KCaHfSbO6 (space group #216) by r2SCAN meta-GGA => calculated band gap 4.48 eV
Mg5Ag4Bi (space group P4/mmm) by r2SCAN meta-GGA => electrons per atom (filled shells, Ag 4d) 9.9, band centre from the Fermi level (filled shells, Ag 4d) -5.44 eV, electrons per atom (filled shells, Bi 6s) 1.9, band centre from the Fermi level (filled shells, Bi 6s) -11.17 eV, electrons per atom (filled shells, Bi 6p) 3.9, band centre from the Fermi level (filled shells, Bi 6p) -3.17 eV